DFT results

HSE06 gives Na2MnI2Cl2 (C2/m) a calculated band gap of 4.49 eV. HSE06 predicts that Sc2GeAt2 (R-3m) has a calculated band gap of 0.39 eV. HSE06 gives PaCuP2 (I4/mmm) a calculated band gap of 0.00 eV. HSE06 gives KNd(SO4)2 (P-1) (remark: 4f levels left out) a calculated band gap of 7.52 eV.